crystal, symmetry, system, functional, remark, ionization energy [eV]
Pb2O3, P21/c, "(001) surface, 10.8 Å film", HISS, -, 6.71
monoclinic ordered Zr0.6Ti0.4S2, C2/m, "nanosheet, 1 layer", r2SCAN+D3(BJ), -, 6.51
(1 1 0)-oriented cubic Cs2KRhCl6 surface, Fm-3m, 14.9 Å film, LDA, -, 5.47
(1 0 0)-oriented monoclinic CdSbP surface, C2, 6.6 Å film, MS0, -, 4.45
trigonal FeC6Sn2N6, P-3, "nanosheet, 2 layers", TM, -, 5.32
(0 1 0)-oriented orthorhombic CuBSe2 surface, Pna2_1, 3.7 Å film, PBEsol, -, 5.06
(11-20)-oriented trigonal CsMgTlCl6 surface, P312, 6.6 Å film, HLE16, -, 8.61
KAg3Te2, C2/m, "(110) surface, 4.3 Å film", MS-B86bl, -, 4.37
(1 0 0)-oriented tetragonal RaZnPF surface, P4/nmm, 8.3 Å film, r2SCAN+D4, -, 3.67
(10-10)-oriented trigonal Cs2ScCoBr6 surface, P-3m1, 19.7 Å film, HSE06, -, 4.15
InSeO3F, P-1, "(010) surface, 12.4 Å film", r²SCAN, -, 7.20
tetragonal MgSeO4 (magnesium selenate), I-4, "(1 0 0) facet, 13.5 Å film", PBEsol, -, 8.46
Sc2InN3, Pmmn, "(010) surface, 6.8 Å film", r²SCAN, -, 4.02
Cu2HfS2Se, C2/m, "(001) surface, 13.3 Å film", r²SCAN, -, 4.60
Ba2InO3Cl, P4/nmm, "(100) surface, 4.2 Å film", r²SCAN, -, 5.20
SrS3, Aea2, "(010) surface, 4.0 Å film", v2-sregTM, -, 4.75
Li2TlAsI6, -, "slab cut parallel to the (11-20) plane, about 11 Å thick (on the ordered crystal's own axes)", TM, -, 6.04
TeSe2, -, nanosheet, HSE06, -, 6.01
(1 0 0)-oriented orthorhombic SrCaZnP2 surface, Cmc2_1, 8.2 Å film, HSE06, -, 3.98
Sr2ZnWO6, I4/m, "(100) surface, 8.3 Å film", r²SCAN, -, 5.65
(1 0 0)-oriented triclinic Ca2MoN3 surface, P-1, 9.8 Å film, vdW-DF-C09, -, 2.48
SrCuSeF, P4/nmm, "(100) surface, 4.0 Å film", r²SCAN, -, 3.85
(1 0 0)-oriented tetragonal InAl2NP2 surface, I-4m2, 7.5 Å film, r²SCAN, -, 4.95
(0 1 0)-oriented orthorhombic Ta3O7F surface, Cmmm, 16.0 Å film, LDA, -, 5.76
(10-10)-oriented trigonal Pb2CdSe3 surface, P-3m1, 7.3 Å film, mBEEF, -, 5.20
(1 1 0)-oriented orthorhombic K2Li2SnTe4 surface, Fmm2, 17.3 Å film, MVS, -, 5.97
(1 0 0)-oriented tetragonal In2AlPSb2 surface, I-4m2, 4.4 Å film, r2SCAN+D4, -, 5.02
CaNiO3, R-3c, "(11-20) surface, 10.6 Å film", r²SCAN, -, 6.49
(1 0 0)-oriented triclinic LaCoN3 surface, P-1, 4.0 Å film, PBEsol, -, 3.05
(1 0 0)-oriented tetragonal Zr2PtSi2 surface, P4/mbm, 6.3 Å film, PBEsol, -, 3.84
Fr2NaAsBr6, Fm-3m, "(110) surface, 15.6 Å film", PBEsol, -, 6.09
orthorhombic PbO2 (lead(IV) oxide), Pnma, "(0 0 1) facet, 14.1 Å film", AM05, "doubtful: the cells may differ in a second way, such as a distortion that only some of them made, so their differences needn't come from the stated change", 7.66